Calculated properties

* Zn3STe2 (space group P3m1): PET-OMat-S (machine-learned potential) minimum optical phonon frequency ω_min at the Γ point (imaginary modes negative) 37.18 cm^-1, mean κ_lat (T = 300 K) 5.062 W/(m K), lattice thermal conductivity perpendicular to the c axis at 300 K 4.936 W/(m K), phonon thermal conductivity along the c-axis at 300 K 5.315 W/(m K), isotropic average of the lattice thermal conductivity tensor at 300 K in the absence of isotopic disorder 5.162 W/(m K)
* Mg5S2Se3 (space group Imm2): PET-MAD-S 1.6 (machine-learned potential) minimum optical phonon frequency ω_min at the Γ point (imaginary modes negative) 55.84 cm^-1
* Sc3GaN (space group Pm-3m): DFT (LDA) minimum optical phonon frequency ω_min at the Γ point (imaginary modes negative) 152.9 cm^-1
* SrCu2P (space group I-4m2): DFT-PBEsol minimum optical phonon frequency ω_min at the Γ point (imaginary modes negative) 116.0 cm^-1, ab-plane electron-phonon resistivity at 300 K 59.16 μΩ-cm, c-axis electron-phonon resistivity at 300 K 47.17 μΩ-cm, electron-phonon coupling constant λ 0.598, mean free path le of conduction electrons at 300 K 3.955 nm
* SnGe2 (space group I41/amd): DFT-PBEsol (remark: metallic, and in good metals electrons carry most of the heat; the lattice part leaves out scattering by electrons, so may be too high) minimum optical phonon frequency ω_min at the Γ point (imaginary modes negative) 51.87 cm^-1, mean κ_lat (T = 300 K) 22.20 W/(m K), lattice thermal conductivity perpendicular to the c axis at 300 K 23.61 W/(m K), isotropic average of the lattice thermal conductivity tensor at 300 K in the absence of isotopic disorder 23.87 W/(m K)
* Sn3HgSeTe3 (space group Amm2): DFT-PBEsol minimum optical phonon frequency ω_min at the Γ point (imaginary modes negative) 25.57 cm^-1
* Ti3TaNb2W3Al3 (space group Imm2), (001) biaxial strain, ε∥ = +2%, ε⊥ = 0: PET-OMat-S+D3(BJ) (machine-learned potential) minimum optical phonon frequency ω_min at the Γ point (imaginary modes negative) 65.13 cm^-1
* Ti4CN3 (space group P2/m): DFT-PBEsol minimum optical phonon frequency ω_min at the Γ point (imaginary modes negative) 221.3 cm^-1, electron-phonon coupling constant λ 0.493, mean free path le of conduction electrons at 300 K 5.831 nm
* Y3PdAg2 (space group P-3m1), cell parameters taken from Y3PdZn2: hybrid DFT (HSE06) minimum optical phonon frequency ω_min at the Γ point (imaginary modes negative) 44.51 cm^-1
* W2GaC (space group P63/mmc), at p = 1.5 GPa: DFT-PBEsol minimum optical phonon frequency ω_min at the Γ point (imaginary modes negative) 60.54 cm^-1
* Cr2SiMoC4 (space group P3m1): DFT-PBEsol minimum optical phonon frequency ω_min at the Γ point (imaginary modes negative) 54.93 cm^-1
* omega-phase Ti: DFT (r2SCAN) minimum optical phonon frequency ω_min at the Γ point (imaginary modes negative) 153.9 cm^-1